When portlandite CaH$_{2}$O$_{2}$ is calculated with PBEsol, the highest Γ phonon frequency (with NAC) is 3676 cm⁻¹. Experiment gives EuSe (Fm-3m) a zone-centre LO phonon of 182 cm⁻¹ (face centered cubic). When rocksalt EuSe [#225] is calculated with vdW-DF3-opt2 (remark: the same as without the splitting, since it is a metal in vdW-DF3-opt2), the highest Γ phonon frequency (with NAC) is 147 cm⁻¹. We ran PBE on spinel Cr$_{2}$S$_{4}$Zn [#227] and found that its highest Γ phonon frequency (with NAC) is 371 cm⁻¹. When rutile MgF2 [P42/mnm] is calculated with PBE, the highest Γ phonon frequency (with NAC) is 589 cm⁻¹. When GaP (F-43m) is measured, the zone-centre LO phonon is 403 cm⁻¹ (300 K, Raman). When cubic GaP is calculated with RPBE, the highest Γ phonon frequency (with NAC) is 373 cm⁻¹ and the wavenumber of the LO mode at the zone centre is 373 cm⁻¹. When tetragonal MoO$_{4}$Sr is calculated with r2SCAN+D3, the highest Γ phonon frequency (with NAC) is 921 cm⁻¹. We ran r2SCAN-L on WTe2 [Pmn21] (remark: the same as without the splitting, since it is a metal in r²SCAN-L) and found that its highest Γ phonon frequency (with NAC) is 234 cm⁻¹.